Mo2NbSe8V (P-6m2), neutral point defect Vac_Mo, cell size N_atoms = 36
functional: rVV10
mean outward shift of the defect site's first shell of neighbours: -0.010 Å
largest shift of a host atom: 0.139 Å

Co3Si4Zr2 (Cmce), (110) surface plane, 7.2 Å thick
functional: hybrid DFT (HSE06)
work function: 4.38 eV

Bi4Cl4SSe3 (Pm)
functional: r²SCAN+D3(BJ)
formation energy: -0.80 eV/atom

ordered Hf0.5Zr0.5Pd2In (P-6m2), neutral point defect V_Zr, cell size N_atoms = 32
functional: DFT (r2SCAN)
density of states within about 0.4 eV of the Fermi level: 0.581 states/eV per atom

ReAu5 (Amm2)
functional: DFT (PBEsol)
magnetic moment: 0.10 μB/atom

Sb2Sc2YZr (I4mm), (100) surface plane, 8.3 Å thick
functional: HSE12s
density of states within about 0.2 eV of the Fermi level: 0.797 states/eV per atom

CdSe4Sn3 (P4/mmm), (110) surface plane, 11.8 Å thick
functional: hybrid DFT (HSE06)
electron affinity: 3.77 eV

Nb3Sn2V4 (P-3m1)
functional: SOGGA
density of states within about 0.4 eV of the Fermi level: 1.061 states/eV per atom

InGaZnO4 (R3m), Mg substituting for Ga, 1 in 4
functional: vdW-DF2
net spin moment of the cell: 0.992 μB
largest spin moment on one atom: 0.143 μB

LaMgSn (P4/nmm), (100) surface plane, 9.2 Å thick
functional: r²SCAN+SOC
density of states within about 0.2 eV of the Fermi level: 0.739 states/eV per atom

Mo3N2 (C2/c), neutral Mo interstitial, 30-atom cell
functional: DFT (r2SCAN)
largest shift of a host atom: 2.052 Å

Pb2HgS2I2 (C2/m)
functional: DFT (PBEsol)
electron effective mass: 0.32 m_e